## bare amorphous Al2O3, surface O atom (bonded to 2 Al, and to Hf of the adsorbate; 0.2 Å above the adsorbate-free surface's top heavy atom; one of 2 alike) beside reacted HfCl4 (split into Cl3Hf (on Al and O) and Cl (on Al)), coverage 0.90 per nm²
r²SCAN+rVV10 results
remark: one small patch, and a learned potential made the glass; other products may be lower
shortest O-Al bond distance: 1.76 Å
maximum O–Al bond length: 1.89 Å
oxygen–hafnium bond distance to the adsorbate: 2.12 Å